BeSi2C2 (No. 156) by HSE06 with spin-orbit coupling => difference between the direct and fundamental band gaps (HSE06+SOC) 2.23 eV, SOC-induced band gap narrowing (HSE06) 0.00 eV
SrSmTl2 (P4/mmm) by BEEF-vdW => formation enthalpy -0.31 eV/atom
AcCo2Al9 (No. 191), (21-30) facet, spin-paired calculation by r2SCAN => surface energy γ 1.51 J/m²
SiPN3 (No. 9) by HSE06 => calculated bandgap 5.75 eV
SrCuScS3 (Cmcm) by HSE06 => volume per atom 20.1 Å3/atom
Cs11La13N2Se3S20 (No. 1), neutral vacant La site by r2SCAN => net magnetic moment of the vacancy supercell relative to the pristine supercell 1 μ_B
Mn6Si2B (P-62m) by r2SCAN => density ρ 6.11 g/cc, formation energy ΔE_cp relative to the most competing phases 37 meV atom⁻¹, cohesive energy 4.18 eV/atom, DOS(E_F) 0.44 per eV per atom
NaY3Si4 (No. 59) by r2SCAN => G 51 GPa, elastic modulus 122 GPa
Sc2WAl3 (No. 212), (211) facet by r2SCAN => electron work function 3.98 eV
Ho2ScHfB8 (No. 191), (10-12) facet by PBEsol => surface energy γ 2.89 J/m²
In4SnTe4 (Pa-3) by r2SCAN+rVV10 => area-averaged γ of the equilibrium crystal shape (ECS) 0.50 J/m², relative area of the most exposed facet family in the Wulff construction 41 %, flatness of the Wulff polyhedron 1, elongation of the equilibrium crystal habit 1, Wulff shape sphericity Ψ 0.96, ΔE_f (5 nm particle) -0.243 eV/atom
GdCu8Cd3AlSn3Se4S12 (No. 6) by HSE06 => calculated bandgap 1.06 eV
RbHf3TiN5 (R3m) by PBEsol => formation enthalpy -1.58 eV/atom
Ca2PtGa3 (No. 8), (20-1) facet by r2SCAN => surface energy γ 0.71 J/m²
CsRb5Mg5Br2Cl14 (I4mm) by HSE06 => calculated bandgap 5.68 eV
SrSn3O4 (No. 190) by HSE06 => calculated smallest direct gap 2.39 eV, calculated E_g^SOC 2.39 eV, density ρ 5.78 g/cc, formation energy ΔE_cp relative to the most competing phases 81 meV atom⁻¹
ZnGaPS (No. 160) by HSE06+D3 => magnetic moment 0.00 μB per atom
Mn5Si3B (No. 189) by r2SCAN => formation enthalpy -0.35 eV/atom
LaBe3H9 (No. 1) by r2SCAN => ε_elec from r2SCAN 4.02
LiCu7Mo3O16(ClO4) (No. 1) by HSE06 (remark: the magnetic order is undecided) => highest magnetic moment on any atom 0.75 μ_B, spontaneous magnetization 0.03 T, E(lowest non-FM order) − E(FM) -6.9 meV per magnetic atom
MnTi2O6 (No. 58) by r2SCAN => density ρ 4.54 g/cc, formation energy ΔE_cp relative to the most competing phases 17 meV atom⁻¹, cohesive energy 6.16 eV/atom
Sr2Ca3Si2N6 (C2/m) by r2SCAN => G 44 GPa, elastic modulus 115 GPa
Ti6Hg2C5 (P63/mmc), (0001) surface by r2SCAN+rVV10 => surface energy γ 1.01 J/m²
TiTa3N4 (P-6m2), (11-20) surface by r2SCAN => surface energy γ 2.73 J/m²
Fe3Co7 (No. 123) by r2SCAN => volume per atom 11.2 Å3/atom
Ti5AlSb3 (No. 193) by r2SCAN => magnetic moment 0.00 μB per atom
CoAl7O12 (No. 148), (3-2-12) facet, spin-paired calculation by r2SCAN => surface energy γ 2.10 J/m²
NaBa4B3N6 (No. 229) by an estimate of Ce³⁺'s light (r2SCAN+U ΔSCF and a learned potential's force constants, scaled to measurement) => estimated Ce³⁺ 5d–4f photoluminescence (PL) energy 2.40 eV
TlBa2ReO6 (No. 12) by r2SCAN => G 24 GPa, elastic modulus 64 GPa
W2Mo3O15 (No. 4), (001) facet by r2SCAN+U+rVV10 => E_vac − E_VBM 8.06 eV
CaZr6C2 (No. 164) by r2SCAN => calculated bandgap 0.00 eV
Pa3Pt (No. 62), (110) facet by r2SCAN => electron work function 3.60 eV